First-principles data

Crystal & Symmetry & System & Method & Remark & Result & expt. \\
\hline
CaGeF₆ & R3̄, #148 & - & derived from HSE06, and from the study of self-trapping (r2SCAN, with the carrier's self-interaction removed) & - & calculated energy gap minus the level depth of the self-trapped hole polaron 4.21 eV & - \\
KZn₈GaAl₁₀S₂₄ & P1, #1 & - & HSE06 & - & E_form -1.1 eV atom⁻¹ & - \\
SnSO₄ & I4₁/amd, #141 & - & HSE06 & - & magnetization M 0.0 μ_B/atom & - \\
CeCmO4 & P4/nmm & - & r2SCAN & - & V/N 13 Å^3/atom & - \\
9R-SiC & R3m, #160 & start: r²SCAN & G₀W₀@r2SCAN & - & smallest vertical quasi-particle gap at the G₀W₀ level with an r²SCAN reference 4.83 eV; difference between the direct and fundamental band gaps (G0W0 from r2SCAN) 1.27 eV & SiC (3C, F-43m): smallest direct gap = 6.0 eV (298 K) \\
TaNi₂Cu & C2/m, #12 & - & r2SCAN & - & mass density 11.97 g/cm³; decomposition energy ΔE_d (compound minus competing phases) 38 meV per atom; cohesive energy 5.49 eV atom⁻¹; electronic density of states at the Fermi level N(E_F) 0.37 per eV per atom & - \\
Re₅CN₂ & P6̄m2, #187 & - & r2SCAN & - & V/N 11 Å^3/atom & - \\
Co₂Pt₉ & I4/mmm, #139 & - & r2SCAN & - & largest atomic magnetic moment 2.27 μB; saturation magnetisation μ_0M_s 0.52 T; magnitude of the spin polarization at the Fermi level 28 %; energy gain of the FM state over the most stable alternative spin configuration 8 meV per magnetic atom & - \\
MgAl₂Ge₂N₄ & P3̄m1, #164 & - & r2SCAN & - & magnetization M 0.0 μ_B/atom & - \\
SrGeF₆ & R3̄, #148 & - & r2SCAN & - & self-trapping energy of the hole polaron 1.60 eV; depth of the in-gap state of the self-trapped hole 4.22 eV & - \\
Cd₃₀SnSe₂₁S₁₁ & Cm, #8 & - & r2SCAN+rVV10 & - & mass density 5.32 g/cm³; decomposition energy ΔE_d (compound minus competing phases) 24 meV per atom; cohesive energy 2.84 eV atom⁻¹ & - \\
Sr₇BePt₈F₄₈ & R3̄, #148 & - & r2SCAN0 & - & calculated electronic band gap 5.8 eV & - \\
LiTl₂ZnAlS₄ & C222, #21 & - & r2SCAN & - & magnetization M 0.0 μ_B/atom & - \\
BaZn₂N₂ & P3̄m1, #164 & - & HSE06 & - & magnetization M 0.0 μ_B/atom & - \\
AgMgPS4 & Pc & - & r2SCAN+rVV10 & - & mass density 3.23 g/cm³; decomposition energy ΔE_d (compound minus competing phases) 48 meV per atom; cohesive energy 3.62 eV atom⁻¹ & - \\
Re₅IrAl₇ & I4mm, #107 & - & PBEsol & - & magnetization M 0.0 μ_B/atom & - \\
Na₂LiBiO₄ & P2/c, #13 & - & r2SCAN+rVV10 & - & E_form -1.6 eV atom⁻¹ & - \\
Ag23CdTcSb7O32 & C2 & - & r2SCANh & the magnetic order is undecided & magnetization M 0.0 μ_B/atom & - \\
sudburyite (PdSb) & P63/mmc & - & r2SCAN+rVV10 & - & calculated electronic band gap 0.0 eV & band gap = 0 eV (B8_1, a metal, no gap) \\
Sc₄NbC₄Br & R3̄m, #166 & - & r2SCAN & - & magnetization M 0.0 μ_B/atom & - \\
RbW₂O₄F₅ & P2/c, #13 & - & HSE06+D3 & - & magnetization M 0.0 μ_B/atom & - \\
NbSiBi & P4/nmm, #129 & - & r2SCAN & - & mass density 9.33 g/cm³; decomposition energy ΔE_d (compound minus competing phases) 214 meV per atom; cohesive energy 4.68 eV atom⁻¹; electronic density of states at the Fermi level N(E_F) 0.28 per eV per atom & - \\
In₄ZrSe₆ & P3̄m1, #164 & - & r2SCAN+rVV10 & - & K_0 29 GPa & - \\
Ba₃Y₂Zr₂Si₁₆N₂₈ & Cmm2, #35 & - & r2SCAN & - & V/N 12 Å^3/atom & - \\
beta-PbO₂ & - & - & r2SCAN & - & mass density 9.35 g/cm³; decomposition energy ΔE_d (compound minus competing phases) -38 meV per atom; cohesive energy 3.76 eV atom⁻¹; electronic density of states at the Fermi level N(E_F) 0.05 per eV per atom & density = 9.37 g/cm³ (298 K), cohesive energy = 232 kcal/mol \\
InGa2Te3 & C2/m & - & HSE06 & - & calculated electronic band gap 1.5 eV & - \\
LuZr₁₂C₈O₈ & R3̄m, #166 & - & r2SCAN & - & K_0 138 GPa & - \\
ScB2C & P42/mbc & (001) surface & the study of adsorption in HSE06+D4 (starting from r2SCAN's structures) & - & H adsorption energy (HSE06+D4) -1.23 eV; ΔE_ads(CO) at the HSE06-D4 level -2.95 eV; difference in adsorption energies (H minus CO) at the HSE06-D4 level 1.72 eV & - \\
La2GeTe & P42/mmc & face: (0 0 1) & a learned potential, on slabs that it relaxed and DFT didn't & - & area-weighted surface energy of the Wulff shape (MLIP-relaxed slabs, no DFT relaxation) 0.70 J/m²; fractional contribution of the dominant facet family to the Wulff surface area, using MLFF-relaxed rather than DFT-relaxed slabs 54 %; equilibrium morphology flatness from MLFF-optimised slabs without DFT re-optimisation 1; Wulff shape elongation (MLIP-relaxed slabs, no DFT relaxation) 1.02; equilibrium morphology sphericity (slabs optimised by ML potential, not by DFT) 0.84; relative area of the {001} form in the equilibrium morphology (slabs optimised with a machine-learning force field, not by DFT) 34 % & - \\
Sr₄Th₃Sn₂As₈ & R3̄m, #166 & - & r2SCAN+rVV10 & - & V/N 29 Å^3/atom & - \\
Ag₂HgSnTeS₃ & Cm, #8 & - & HSE06 & - & calculated electronic band gap 0.7 eV & - \\
(101̄1) MnGa₁₅As₁₅Se surface & R3m, #160 & - & r2SCAN & - & surface formation energy 0.7 J/m² & - \\